DFT results

Calculations on an O atom (neighbours Ga at 1.80 Å (which has 4 O), Ga at 1.89 Å (3 O), Zn at 1.94 Å (4 O); 3.0 Å from the defect) at an O vacancy (charge 0; the missing O was bonded to 1 In, 1 Ga and 1 Zn; nearest metals Zn at 1.5 Å, Ga at 1.7 Å, In at 2.5 Å, In at 3.1 Å and Ga at 3.4 Å) in amorphous phase of In-Ga-Zn-O with 3:2:1 cation stoichiometry (1 eV broadening, energy scale calibrated to ZnO's measured peak) with LAK with a full core hole on r2SCAN geometries (remark: such values missed their lab check; a learned potential made the glass) yield a photon energy at which the O K-edge absorption cross section first reaches 0.25 Mb of 532.15 eV, an O K-edge XAS centroid (528–548 eV) of 538.91 eV, an O K-edge XANES peak energy (peak 1 of 2) of 536.2 eV and a position of the 2nd of 2 oxygen K-edge absorption peaks of 537.9 eV.
With LAK with a full core hole on r2SCAN geometries, we obtain for a random O atom in amorphous InGaZnO4 of low density (4.75 g/cm³) (defect-free) (remark: such values missed their lab check; a learned potential made the glass) an O K-edge onset (σ = 0.25 Mb, 1 eV broadening, calibrated to expt. ZnO peak, avg. of 64 sites) of 531.78 eV, a min E_onset of the O K edge (64 sites, σ_abs = 0.25 Mb, broadening 1 eV, aligned to exp. ZnO peak) of 530.34 eV, a maximum O K-edge absorption onset over 64 sites (cross-section threshold 0.25 Mb, 1 eV broadening, calibrated to the measured ZnO peak) of 533.27 eV, a variability (1 SD) of the O K-edge absorption threshold across 64 sites of 0.54 eV, an O K-edge absorption onset averaged over the 7 sites bonded to 2 Ga and 1 Zn (0.25 Mb threshold, 1 eV broadening, calibrated to the measured ZnO peak) of 532.44 eV and an O K-edge absorption onset averaged over the 9 sites bonded to 2 In and 1 Ga (0.25 Mb threshold, 1 eV broadening, calibrated to the measured ZnO peak) of 531.55 eV.
Calculations on an O atom (neighbours Ga at 2.02 Å (which has 4 O), In at 2.10 Å (5 O), Ga at 2.20 Å (5 O), In at 2.23 Å (5 O); 2.4 Å from the defect) at an O vacancy (charge 0; the missing O was bonded to 3 In and 1 Ga; nearest metals Ga at 1.8 Å, In at 2.0 Å, In at 2.0 Å, In at 2.8 Å and In at 3.6 Å) in a-In-Ga-O (cation ratio In:Ga = 1:2) (1 eV broadening, energy scale calibrated to ZnO's measured peak) with r2SCAN with a full core hole (remark: such values missed their lab check; a learned potential made the glass) yield a photon energy at which the O K-edge absorption cross section first reaches 0.25 Mb of 531.58 eV, an O K-edge XAS centroid (528–548 eV) of 538.24 eV, an O K-edge XANES peak energy (peak 1 of 3) of 533.2 eV, a position of the 2nd of 3 oxygen K-edge absorption peaks of 540.7 eV and a position of the 3rd of 3 oxygen K-edge X-ray absorption peaks of 544.3 eV.
Calculations on an O atom (neighbours Ga at 1.90 Å (which has 5 O), Ga at 1.90 Å (5 O), Ga at 1.95 Å (6 O)) in Ga2O3 (amorphous) (defect-free, quenched sample 8, 1 eV broadening, energy scale calibrated to ZnO's measured peak) with r2SCAN with a full core hole (remark: such values missed their lab check; a learned potential made the glass) yield a photon energy at which the O K-edge absorption cross section first reaches 0.25 Mb of 532.36 eV, an O K-edge XAS centroid (528–548 eV) of 539.24 eV, an O K-edge XANES peak energy (peak 1 of 4) of 533.9 eV, a position of the 2nd of 4 oxygen K-edge absorption peaks of 536.9 eV, a position of the 3rd of 4 oxygen K-edge X-ray absorption peaks of 540.8 eV and an energy position of peak 4 of 4 in the O K-edge X-ray absorption near-edge structure of 544.8 eV.